| Crystal | Symmetry | Functional | Electron effective mass [m_e] |
|---|---|---|---|
| C$_{12}$H$_{10}$ClIN$_{2}$ | P$\bar{1}$ | r²SCAN+rVV10 | 4.30 |